First-principles data

Formula, Space group, Case, Method, Remark, Formation energy [eV per atom]
NaCu3S2, R-3m, -, r²SCAN, -, -0.38
Au2CuSn4, R-3m, -, PET-OMat-S (machine-learned potential), -, -0.12
Ca2CdO6U, No. 225, -, r²SCAN, -, -2.66
HfMoNb, No. 107, -, PET-OMAD-S (machine-learned potential), -, -0.06
As2Bi4O3, No. 164, -, r2SCAN+D3(BJ), -, -0.46
AlGa3In2Se6, No. 1, P1 ordering, MACE-MPA-0 (machine-learned potential), doubtful: it includes the strain energy of another functional's geometry, -0.53
PdRb2SSe, No. 8, -, PET-MAD-S 1.6 (machine-learned potential), -, -1.07
Nb3PtTa2, No. 65, -, r2SCAN+rVV10, -, -0.24